| formula | symmetry | system | functional | remark | result |
|---|---|---|---|---|---|
| HfZr5Al6 | Ima2, no. 46 | two widely spaced dopants | HSE | doubtful: it includes the strain energy of another functional's geometry | interaction energy of the pair (negative for attraction) 0.004 eV |
| Cr3GeC | Cmcm, no. 63 | - | GAM | - | density of states within about 0.4 eV of the Fermi level 0.988 states/eV per atom; spin polarisation near the Fermi level 32.66 %; largest spin moment on one atom 1.358 μB |
| HfNi2Cu | I4/mmm | - | PET-OMat-S (machine-learned potential) | without LO-TO splitting | highest zone-center phonon 212 cm⁻¹ |
| In2Al4N5As | P3m1 | neutral In vacancy (site 1 of 2), 48-atom cell | PBEsol+SOC | doubtful: the moment doesn't fit the electron count, so bands are partly filled on this k-mesh | net spin moment of the cell 1.216 μB; largest spin moment on one atom 0.272 μB; largest orbital moment on one atom, in size 0.002 μB |
| GaAl2Sb3 | Cc, no. 9 | B substitutional on Ga, 1-in-6 replacement | DSH | - | calculated widest gap near the Fermi level 1.445 eV; calculated gap between filled and empty levels 1.445 eV |
| Ga2AlAsSb2 | P2, no. 3 | Sn substitutional on Sb (site 3 of 3), 1-in-8 replacement | r²SCAN | doubtful | net spin moment of the cell 0.239 μB; largest spin moment on one atom 0.043 μB |
| CaHg2 (11-20) | P6/mmm, no. 191 | thickness t = 4.9 Å | HSE | doubtful | density of states within about 0.2 eV of the Fermi level 0.527 states/eV per atom |
| Zr5MoRh4 (101) | P4/mmm, no. 123 | thickness t = 12.9 Å | PET-OMAD-S (machine-learned potential) | - | surface energy 2.28 J/m² |
| Ni2AgAl3 (110) | P4/mmm, no. 123 | thickness t = 4.1 Å | PBEsol+DMFT | - | largest lasting moment of a d shell in the paramagnet 0.043 μB; largest instantaneous moment of a d shell 0.932 μB; mass enhancement of the quasiparticles 1.129 |
| YAu2In (10-10) | P63/mmc, no. 194 | thickness t = 12.2 Å | SOGGA | doubtful: it includes the strain energy of another functional's geometry | surface energy 1.49 J/m² |
| LaTiO3 | P-1, no. 2 | neutral interstitial La, 30-atom host supercell | HSE | - | density of states within about 0.4 eV of the Fermi level 0.162 states/eV per atom |
| TiTa2 | I4/mmm, no. 139 | - | PBEsol+SOC | - | volume 17.2 Å³ per atom |
| K6MnTe4 | P63mc, no. 186 | neutral vacant Te site (8-fold site), 44-atom host supercell | r²SCAN | - | net spin moment of the cell 20 μB; largest spin moment on one atom 4.521 μB |
| Ti6SnSb2 | - | (10-10) film, about 12 Å thick (on the ordered crystal's own axes), with Ta for the outermost Ti | HSE | - | work function 4.23 eV |
| CaPt3Si (100) | I4mm, no. 107 | thickness t = 8.0 Å | GGA-PBEsol | - | calculated band gap 0.00 eV |
| hexagonal ScRuSi (10-10) | - | thickness t = 11.9 Å | HSE | doubtful: it includes the strain energy of another functional's geometry | surface energy 2.42 J/m² |
| delta-LiAlO2 (110) | - | thickness t = 8.2 Å | GW (G0W0@r²SCAN) | doubtful | calculated smallest direct gap 6.808 eV |
| Ga2AlBN4 | P-42m, no. 111 | Si substitutional on B, 1-in-4 replacement | r²SCAN+SOC | - | substitution energy 0.68 eV |
| ScVO3 (0001) | R-3, no. 148 | thickness t = 9.3 Å | r²SCAN | - | magnetic moment 0.40 μB per atom |
| Mg9Si5 | P63/m | Au substituting for Si (site 3 of 3), 1 in 10 | HSE | - | substitution energy -0.43 eV |
| Sc2Co3Al | - | (10-10) film, about 9 Å thick (on the ordered crystal's own axes), with Ir for the outermost Co | HSE12s | doubtful | work function 3.62 eV |
| In4GaAs5 | Cm, no. 8 | neutral antisite Ga on the In sublattice (site 1 of 4), supercell size: 30 atoms, reference: pure elements | r²SCAN+rVV10 | doubtful: it includes the strain energy of another functional's geometry | formation energy -0.03 eV |
| LaAu2ZnGa2 | P-3m1, no. 164 | - | GGA-PBEsol | - | lowest optical phonon at the zone centre (negative if imaginary) 56.57 cm⁻¹ |
| YPd9In2 | P4/mmm, no. 123 | neutral antisite Y on the In sublattice, supercell size: 24 atoms, reference: pure elements | HSE | doubtful: it includes the strain energy of another functional's geometry | formation energy -1.94 eV |